{"compound": "B2 iron monoaluminide", "method": "r²SCAN", "net magnetic moment μ [μ_B/atom]": 0.39}
{"compound": "In2N3Sc", "space_group": "P3m1", "method": "PBEsol", "elastic constant C33 [GPa]": 231.1, "elastic constant C44 [GPa]": 38.53}